Calculated properties

We ran r2SCAN on a neutral vacancy on the Sn sublattice (site 3 of 3) in Sn<sub>3</sub>Ge<sub>12</sub>Si (P3m1, No. 156) (periodic cell with 48 atoms) and found that its mean outward shift of the defect site's first shell of neighbours is -0.535 Å and its largest shift of a host atom is 0.587 Å.

When a neutral vacancy on the Se sublattice (site 3 of 3) in PtNb<sub>2</sub>Se<sub>6</sub> (C2/m, No. 12) (periodic cell with 27 atoms) is calculated with r²SCAN+D3(BJ), the mean outward shift of the defect site's first shell of neighbours is 0.149 Å and the largest shift of a host atom is 0.260 Å.

We ran PBEsol on a neutral vacancy on the Co sublattice (site 1 of 6) in Ta<sub>2</sub>NbMoCo<sub>12</sub> (C2, No. 5) (periodic cell with 32 atoms) and found that its mean outward shift of the defect site's first shell of neighbours is -0.017 Å and its largest shift of a host atom is 0.093 Å.

We ran r2SCAN on a neutral vacancy on the Ga sublattice in BaGaAl (P4/nmm, No. 129) (periodic cell with 24 atoms) and found that its mean outward shift of the defect site's first shell of neighbours is -0.101 Å and its largest shift of a host atom is 0.143 Å.

We ran r²SCAN+D3(BJ) on a neutral Te-on-Se antisite defect (site 1 of 3) in Pt<sub>3</sub>SSe<sub>3</sub>Te<sub>2</sub> (Cm, No. 8) (periodic cell with 27 atoms) and found that its mean outward shift of the defect site's first shell of neighbours is 0.013 Å and its largest shift of a host atom is 0.029 Å.

When a neutral P-on-Fe antisite defect in Ta<sub>4</sub>FeP (P4/mcc, No. 124) (periodic cell with 24 atoms) is calculated with r2SCAN, the mean outward shift of the defect site's first shell of neighbours is 0.025 Å and the largest shift of a host atom is 0.036 Å.

When a neutral Ni-on-Cu antisite defect in TiNi<sub>2</sub>Cu (P4/mmm, No. 123) (periodic cell with 32 atoms) is calculated with r2SCAN, the mean outward shift of the defect site's first shell of neighbours is -0.004 Å and the largest shift of a host atom is 0.070 Å.

We ran r2SCAN on a neutral vacancy on the Ta sublattice (site 1 of 2) in Ta<sub>3</sub>Sn (P4/mmm, No. 123) (periodic cell with 32 atoms) and found that its mean outward shift of the defect site's first shell of neighbours is -0.045 Å and its largest shift of a host atom is 0.086 Å.

When a neutral N vacancy in Ti6N2O (P-31m) (27-atom cell) is calculated with r2SCAN, the mean outward shift of the defect site's first shell of neighbours is 0.070 Å and the largest shift of a host atom is 0.070 Å.

When a neutral vacancy on the Pt sublattice (site 3 of 5) in FePt<sub>12</sub>In<sub>3</sub> (P4/mmm, No. 123) (periodic cell with 32 atoms) is calculated with r2SCAN, the mean outward shift of the defect site's first shell of neighbours is -0.018 Å and the largest shift of a host atom is 0.034 Å.

We ran r2SCAN on a neutral vacancy on the Sn sublattice in Au<sub>3</sub>In<sub>4</sub>Sn<sub>2</sub> (P-3m1, No. 164) (periodic cell with 36 atoms) and found that its mean outward shift of the defect site's first shell of neighbours is 0.093 Å and its largest shift of a host atom is 0.205 Å.

When a neutral Te vacancy (site 9 of 9) in BiSb5Te9 (P3m1) (45-atom cell) is calculated with r²SCAN+D3(BJ), the mean outward shift of the defect site's first shell of neighbours is -0.160 Å and the largest shift of a host atom is 0.445 Å.

We ran r2SCAN on a neutral vacancy on the B sublattice in AlB2-type VB<sub>2</sub> (P6/mmm, No. 191) (periodic cell with 24 atoms) and found that its mean outward shift of the defect site's first shell of neighbours is -0.044 Å and its largest shift of a host atom is 0.044 Å.

When a neutral vacancy on the Mo sublattice in WMoGe<sub>2</sub>Si<sub>2</sub> (P4/mmm, No. 123) (periodic cell with 24 atoms) is calculated with r2SCAN, the mean outward shift of the defect site's first shell of neighbours is -0.028 Å and the largest shift of a host atom is 0.064 Å.

We ran r2SCAN on a neutral Rh-on-Pd antisite defect in RhPdCu<sub>6</sub> (P4/mmm, No. 123) (periodic cell with 32 atoms) and found that its mean outward shift of the defect site's first shell of neighbours is -0.011 Å and its largest shift of a host atom is 0.012 Å.

When a neutral Sn-on-Sr antisite defect in Sr<sub>3</sub>Ir<sub>4</sub>Sn<sub>4</sub> (I-42m, No. 121) (periodic cell with 33 atoms) is calculated with r2SCAN, the mean outward shift of the defect site's first shell of neighbours is -0.029 Å and the largest shift of a host atom is 0.188 Å.